{"compound": "orthorhombic Cs5NbS4F2", "space_group": "Amm2, no. 38", "method": "r2SCAN+rVV10 shifted to the HSE06 gap", "refractive index at long wavelengths": 1.85, "electronic permittivity": 3.42, "refractive index at 589 nm": 1.93, "birefringence at long wavelengths": 0.015, "birefringence at 589 nm": 0.016, "Abbe number": 14}
{"compound": "monoclinic C4H14Br4N2Pd", "space_group": "P21/c, no. 14", "method": "r2SCAN+rVV10", "electron mass (at 9° from c) [m_e]": 0.88, "electron mass (along b) [m_e]": 0.94, "electron mass (at 9° from the normal to the bc plane) [m_e]": 2.0}
{"compound": "Rb2CeCuCl8", "space_group": "P-1", "method": "r2SCAN+U+rVV10", "mean Bader charge (Rb) [e]": 0.88, "mean Bader charge (Ce) [e]": 2.22, "mean Bader charge (Cu) [e]": 1.01, "mean Bader charge (Cl) [e]": -0.62}
{"compound": "monoclinic ScHf3Zr6", "space_group": "C2/m, no. 12", "method": "r²SCAN", "mean Bader basin volume (Sc) [Å³]": 13.4, "mean Bader basin volume (Hf) [Å³]": 26.5, "mean Bader basin volume (Zr) [Å³]": 22.9}
{"compound": "trigonal NaAsTeO6", "space_group": "P-31c, no. 163", "method": "r2SCAN shifted to the HSE06 gap", "onset of direct absorption at 1 per μm [eV]": 5.18, "computed onset above band gap [eV]": 0.41, "onset of direct absorption at 10 per μm [eV]": 5.69, "direct absorption at 589 nm [per μm]": 0.00, "efficiency of an ideal solar cell 0.5 μm thick by direct absorption [%]": 0.0}
{"compound": "orthorhombic Ca5Al2N4", "space_group": "Cmce, no. 64", "method": "r²SCAN", "field gradient Vzz (Al) [×10²¹ V/m²]": 4.63, "field gradient's asymmetry (Al)": 0.65, "quadrupole coupling size (Al) [MHz]": 16.4, "highest NQR line (Al) [MHz]": 4.60}
{"compound": "monoclinic Th3NH5", "space_group": "C2/c, no. 15", "method": "HSE06", "computed band gap with spin-orbit coupling [eV]": 0.00}
{"compound": "tetragonal TlCrBrCl2", "space_group": "P4/mmm, no. 123", "method": "r2SCAN+U+rVV10", "mean interband ε2 from 800 to 2500 nm": 3.4}